HSE06 run on Si_2O≡Si dangling bond near the Si(001)/HfSiO4 interface, top interface HfSiO4/Si(001), no. 1, 0.7 Å on the Si side (remark: one site in one model; shallow levels aren't counted) finished: stable charge state at the Si VBM = 1 e, stable charge q with the Fermi energy at the bottom of the Si conduction band = -1 e
r2SCAN+rVV10 run on zinc blende ZnO with Li on 8.33% of the cation sites and Ga on 8.33% of the cation sites, stress-free, one quasi-random Zn40Li4Ga4O48 cell finished: CN_eff(O) = 3.9, average bond length l_av of O = 1.951 Å
r2SCAN run on InGaZnO4 in the amorphous phase, O atom (of a hydroxyl; neighbours Zn at 1.93 Å (which has 4 O), In at 2.25 Å (5 O), In at 2.33 Å (4 O); H at 0.973 Å; 0.97 Å from the defect) at interstitial H (charge -1; as a hydroxyl; nearest metals Zn at 2.4 Å, Ga at 2.6 Å, In at 2.6 Å, In at 2.9 Å and Zn at 3.2 Å) (remark: such values missed their lab check; a learned potential made the glass; it may ionize in a larger cell; metals trap two of the electrons, and in HSE06 such forms are almost never as stable as charge +1; includes a lasting rearrangement of the glass) finished: oxygen-17 quadrupolar coupling C_Q = -5.95 MHz, η_Q = 0.53
PBE0-D3(BJ) run on gas-phase reaction MoO(OH)4 → MoO(OH)3 + OH (remark: not checked against measurements) finished: bond dissociation enthalpy (BDE) at 298 K = 290.1 kJ mol⁻¹, reaction entropy at 298 K and 1 bar = 166 J/(mol K)
HSE06 run on monoclinic HfO2 [P21/c], iron-on-hafnium substitution, net spin moment: 5 μB for charge +1, 4 μB for charge 0 (remark: the spin is unsure) finished: (+1/0) defect level above the top of the valence band = 0.64 eV, donor ionization energy (+1/0) = 5.08 eV
r2SCAN+rVV10 run on hydrogen-free silicon oxycarbide glass with 9 atomic percent carbon (simulated as Si42C10O64), reaction Si-O + HCl → Si-Cl + H-O of one molecule with one Si-O bond, one representative Si–O–Si bridge (angle 131°, bond to be broken 1.67 Å), attacked Si linked to 3 O and 1 C, leaving O to 2 Si, molecule alongside but not yet reacted (remark: the glass is a bond-switching model) finished: separation between the Si under attack and the departing O = 1.67 Å, internuclear distance r between the attacked silicon and the chlorine of the attacking molecule = 5.76 Å, distance between the attacking molecule's chlorine and the transferring hydrogen = 1.31 Å, distance between the leaving-group oxygen and the transferring hydrogen = 5.53 Å
transition-state theory on rev-vdW-DF2//r2SCAN+rVV10 run on β-Si3N4(0001) terminated with 6.0 NH2/nm² and 6.0 NH/nm², etch step (*N)2(*NH)SiF + MeOH(g) → (*N)2SiF(OCH3)···*NH2 (MeOH adding across the Si-N back bond (to *NH)), A = 1.50 nm² per surface cell (remark: r2SCAN+rVV10 missed its lab check on barriers) finished: log10 of the rate per vacant site in s⁻¹ for barrier crossing from the gas phase, 1 Torr and 25 °C = -21.6, log10 of the rate per vacant site in s⁻¹ for barrier crossing from the gas phase, 1 Torr and 250 °C = -11.9, log10 of the rate per vacant site in s⁻¹ for barrier crossing from the gas phase, 1 Torr and 600 °C = -6.5, log10 k (k in s⁻¹) at 25 °C, starting from the adsorbed state = -17.5, log10 k (k in s⁻¹) at 250 °C, starting from the adsorbed state = -5.0, log10 k (k in s⁻¹) at 600 °C, starting from the adsorbed state = 1.6
RPBE on rescaled r2SCAN geometries run on NiSi [Pnma], boron interstitial defect, energetically preferred site, B with 4 Si and 6 Ni neighbors, B2H6 as the B source, H2 released (remark: not checked against measurements) finished: solution energy E_sol excluding zero-point energy = 2.14 eV, energy of solution corrected for zero-point vibrations using r2SCAN frequencies = 1.80 eV
LAK + Landauer transport run on the C11b WSi2(110) / 7.1 Cl atoms per nm² / C11b WSi2(110) junction, listed from the bottom up, close-packed rows parallel (remark: the same calculation in r2SCAN missed its lab check on sharp joins of pure metals; an idealized interface; sensitive to the cell, as the crystal has few channels) finished: RA = 14.4 fΩ m², average electron reflection coefficient = 65.0 %, area-normalized Landauer conductance = 0.04517 ×10¹⁵ S/m²
HSE06 run on chlorine substituting for sulfur in a free-standing black-phosphorus-like puckered GeS monolayer finished: q_max (stable charge states) = 1 e, most negative stable charge state = -1 e
RPBE ΔSCF on r2SCAN+rVV10 geometries run on (111)-oriented CoSi2 with a bare surface ending in the atomic planes Si, Co, Si, C atom (in C4CoO4; bonded to O and Co; C-O 1.14 Å, C-Co 1.79 Å; one of 2 alike) of reacted Co2(CO)8 (split into 2 × C4CoO4 (on Co and Si)), surface concentration Γ = 0.91 nm⁻² (remark: not checked against measurements; other products may be lower) finished: carbon 1s binding energy plus the work function of the adsorbate-free surface, relative to the 1s binding energy of carbon bonded to oxygen and cobalt in Co2(CO)8 vapor = -1.98 eV
LAK on r2SCAN geometries run on amorphous indium-gallium oxide (1:5 In:Ga), O atom (bonded to 1 In and 2 Ga at 1.87 to 2.13 Å), pristine structure from quench run 2 (remark: such values missed their lab check; a learned potential made the glass) finished: oxygen-17 quadrupolar coupling C_Q = 6.17 MHz
LDA run on (001)-oriented rock-salt MgO/BeO superlattice, 2/2 cation monolayers per period, no external stress, P4/nmm phase, a ≤ b in pseudocubic notation (remark: the same calculation in PBEsol on the r2SCAN+rVV10 structure missed its lab check; the rock-salt cell is probably only metastable; the structure is a saddle, not a minimum) finished: ion-clamped dielectric constant in the a direction = 3.49, ε_∞ along b = 3.49, optical-frequency dielectric constant for E ∥ c = 3.31
r2SCAN+rVV10 with HSE06 band edges run on rhombohedral Bi2Te3 [R-3m], interstitial As, in the growth that favours it most, with chemical potentials relative to the elements of 0 eV for As (remark: a lower state may be missing; not checked against measurements) finished: formation energy (E_F = E_g/2) = 1.68 eV
DD-r2SCAN run on β-Ga2O3 [C2/m], oxygen-site vacancy, O site, CN = 3 (Ga), d_avg = 1.91 Å, M = 1 μB (q = +1), 0 μB (q = 0), metastable at q = 0 (remark: one charge is never the lowest (negative U); such barriers missed their lab check, and real ones can be far lower) finished: classical electron trapping barrier from configuration-coordinate potential energy curves, defect charge +1 before capture = 0.11 eV, E_b (Marcus), electron capture, q = +1 = 0.05 eV
r2SCAN run on Sn at an Ta site in a-TaC, mean of the per-site values (remark: not checked against measurements; a learned potential made the glass; some hops don't start from their lowest state; other atoms move most in some hops; some hops end in hardly any well; only 2 sites gave a value; sites were chosen for an easy hop of the host's atom) finished: migration barrier into a neighboring Ta vacancy = 0.96 eV, ΔE_a vs Ta self-diffusion, vacancy hop (barrier difference − binding) = -1.42 eV